ScSbO3 (C2/c)
functional: DFT (r2SCAN)
shortest Sb–O bond length: 2.00 Å
shortest Sc–O bond length: 2.07 Å

Mg₁₂ScY₃ (P4/mmm, No. 123)
functional: DFT (r2SCAN)
Y 4d orbital occupancy per atom: 2.9
centroid of the occupied Y 4d PDOS (EF = 0): -1.03 eV
Sc 3d orbital occupancy per atom: 2.2
centroid of the occupied Sc 3d PDOS (EF = 0): -0.83 eV

USc₂Rb₃Se₆ (C2/m, No. 12)
functional: r²SCAN+rVV10
total magnetic moment per atom: 0.25 μB per atom

Ga₁₁PdCa (C2/m, No. 12)
functional: DFT (r2SCAN)
volume-specific absorption cross-section σ_abs/V of a small sphere in H₂O (400–700 nm): 6.5 μm²/μm³
volume-specific absorption cross-section σ_abs/V of a small sphere in H₂O (700–1350 nm): 1.8 μm²/μm³

MnPbCl₄ (I4₁/amd, No. 141)
functional: r²SCAN+U+rVV10
me* in the ab plane: 1.0 m_0
electron mass parallel to the c-axis: 1.3 m_0

MoTiP₂ (Imm2, No. 44)
functional: DFT (r2SCAN)
main component Vzz of the EFG tensor at Ti: 2.31 ×10²¹ V/m²
quadrupole asymmetry parameter for titanium: 0.53
absolute value of eQV_zz/h at the titanium nucleus: 13.8 MHz
highest NQR transition frequency for Ti: 2.87 MHz
main component Vzz of the EFG tensor at Mo: -4.75 ×10²¹ V/m²
quadrupole asymmetry parameter for molybdenum: 0.89

Ga₄PtSc₅ (P4/mmm, No. 123)
functional: DFT (r2SCAN)
mean atomic volume: 18.4 A^3/atom

PtZrSc₂O (P4/mmm, No. 123)
functional: DFT (r2SCAN)
⟨q_Bader⟩(Sc): 1.52 e
⟨q_Bader⟩(Zr): 1.49 e
⟨q_Bader⟩(Pt): -2.97 e
⟨q_Bader⟩(O): -1.57 e

HfSr₂O₄ (Pbam, No. 55)
functional: r²SCAN shifted to the HSE06 gap
direct absorption edge (α = 1 μm⁻¹): 5.29 eV
calculated absorption onset energy minus bandgap: 0.29 eV
direct absorption edge (α = 10 μm⁻¹): 6.26 eV
α_direct at λ = 589 nm: 0.00 per μm
ideal solar cell efficiency η (thickness L = 0.5 μm, direct absorption): 0.0 %

HfTi4Mn5 (P4/mmm)
functional: DFT (r2SCAN)
magnetization: 0.56 T
spin polarization at the Fermi level: -57 %

CuFeIrS4 (Imma)
functional: DFT (r2SCAN)
bare plasma frequency ωpl: 1.00 eV
root-mean-square Fermi velocity: 1.91 ×10⁵ m/s
ρ0 × λ: 107 ×10⁻¹⁶ Ω m²
smallest principal plasma frequency: 0.40 eV
largest principal value of ωp: 1.48 eV
ρλ product along the best axis: 55.6 ×10⁻¹⁶ Ω m²

Mn₄CrTa₅ (P4/mmm, No. 123)
functional: DFT (r2SCAN)
mean atomic volume: 14.3 A^3/atom

Na7Fe3O8 (P-1)
functional: r²SCAN+U
C44: 24.4 GPa
C55: 27.6 GPa
C66: 32.2 GPa
C14: 2.8 GPa
C15: 2.1 GPa
C16: 6.5 GPa

C₆H₁₁I₃N₂ (P1̄, No. 2)
functional: r²SCAN+rVV10
⟨q_Bader⟩(C): 0.42 e
⟨q_Bader⟩(H): 0.08 e
⟨q_Bader⟩(N): -1.34 e
⟨q_Bader⟩(I): -0.25 e

LiYbAlCl6 (P-31c)
functional: DFT (r2SCAN)
ΔHf: -2.10 eV atom⁻¹

Cu₆MgGe₂ (P4/mmm, No. 123)
functional: DFT (r2SCAN)
λ_dip (reflectance): 440 nm
reflectance at the local minimum of the reflection spectrum: 54 %